DFT results

hexagonal GaN, tin–vacancy complex (Sn_Ga–V_N), charge +1, spin 1/2, about C1 symmetry, nucleus: Ga with 3 N at 1.90 to 1.93 Å, 3.24 Å from the atom with the most spin
functional: HSE06
remark: the isotropic part lacks core polarization
isotropic ⁶⁹Ga hyperfine coupling a: 399 MHz
axial ⁶⁹Ga hyperfine coupling b (A∥ = a + 2b): 28.5 MHz